CdCl2-type NiCl$_2$ (-2% biaxial strain in the (0001) plane) was studied in LDA (VWN), where its magnetic moment equals 0.7 μB per atom.
Within DFT-LDA, FeCo$_2$Pt in P2/m, #10 (+1.12% shear strain between [010] and [100]) is found to have a theoretical band gap of 0.0 eV.
alpha-SnSe in Pnma, #62 (+1.5% uniaxial strain along [010]) was studied in rev-vdW-DF2, where its electron effective mass equals 0.15 electron masses.
La3Al3N2O6 in Cm (-1.2% uniaxial strain along [001]) was studied in revPBE, where its theoretical smallest direct gap equals 2.730 eV.